Simulation summary

HSE06 gives Pb3SnSeTe2S (space group Pmm2) (+1.6% biaxial strain in the (001) plane, other dimensions held) a computed band gap E_g of 0.57 eV.
mBJ gives SnHgCu₂Se₂S₂ (space group Fmm2, orthorhombic) (+1.6% (001) biaxial strain) a computed band gap E_g of 0.18 eV.